{"formula": "Ir3Rh", "sg": "I4/mmm, no. 139", "xc": "HSE06", "density of states within about 0.2 eV of the Fermi level [states/eV per atom]": 0.775}
{"formula": "Au7CuAl2", "sg": "I4/mmm, no. 139", "xc": "WC", "density of states within about 0.2 eV of the Fermi level [states/eV per atom]": 0.294}
{"formula": "Sr2Pd", "sg": "I4/mcm", "case": "(100) surface, 3.7 Å film", "xc": "PBEsol", "density of states within about 0.2 eV of the Fermi level [states/eV per atom]": 0.759}
{"formula": "In3B2PAs4 (100)", "sg": "Imm2, no. 44", "case": "5.7 Å film", "xc": "r²SCAN", "density of states within about 0.2 eV of the Fermi level [states/eV per atom]": 0.148}